DFT results

We ran r²SCAN on cubic PbPdTi (#216) and found that its nearest-neighbour Pd–Pb distance is 2.71 angstrom and its nearest-neighbour Ti–Pd distance is 2.71 angstrom. When K5EuTaP4 (Cc) is calculated with r2SCAN+rVV10, the nearest-neighbour Ta–P distance is 2.39 angstrom, the nearest-neighbour Eu–P distance is 3.02 angstrom and the nearest-neighbour K–P distance is 3.16 angstrom. When orthorhombic Ni5Ti3 (#72) is calculated with r²SCAN, the nearest-neighbour Ti–Ni distance is 2.43 angstrom. We ran r2SCAN+rVV10 on monoclinic Br8Ge3Li2 (#12) and found that its nearest-neighbour Li–Br distance is 2.66 angstrom and its nearest-neighbour Ge–Br distance is 2.70 angstrom. We ran r²SCAN on tetragonal LaO4P (#141) and found that its nearest-neighbour P–O distance is 1.54 angstrom and its nearest-neighbour La–O distance is 2.48 angstrom. When L12 Ga3Lu is calculated with r²SCAN, the nearest-neighbour Lu–Ga distance is 2.94 angstrom. When monoclinic IrO12Rb2Te3 (#12) is calculated with r²SCAN, the nearest-neighbour Te–O distance is 1.89 angstrom, the nearest-neighbour Ir–O distance is 1.96 angstrom and the nearest-neighbour Rb–O distance is 2.99 angstrom. We ran r2SCAN+rVV10 on rhombohedral At2HPr (#160) and found that its nearest-neighbour Pr–H distance is 2.42 angstrom and its nearest-neighbour Pr–At distance is 3.32 angstrom. When monoclinic Ir2Rh4W (#12) is calculated with r²SCAN, the nearest-neighbour Rh–Ir distance is 2.66 angstrom and the nearest-neighbour W–Rh distance is 2.68 angstrom. When monoclinic As4HfNiPd3TiZr (#6) is calculated with r²SCAN, the nearest-neighbour Ni–As distance is 2.38 angstrom, the nearest-neighbour Pd–As distance is 2.49 angstrom, the nearest-neighbour Ti–As distance is 2.49 angstrom, the nearest-neighbour Hf–As distance is 2.71 angstrom and the nearest-neighbour Zr–As distance is 2.74 angstrom. When AgCrNpO6 (P-31c) is calculated with r2SCAN+U, the nearest-neighbour Cr–O distance is 1.91 angstrom, the nearest-neighbour Np–O distance is 2.05 angstrom and the nearest-neighbour Ag–O distance is 2.30 angstrom. We ran r2SCAN+rVV10 on monoclinic Cl4CsLiPb (#11) and found that its nearest-neighbour Li–Cl distance is 2.28 angstrom, its nearest-neighbour Pb–Cl distance is 2.84 angstrom and its nearest-neighbour Cs–Cl distance is 3.29 angstrom.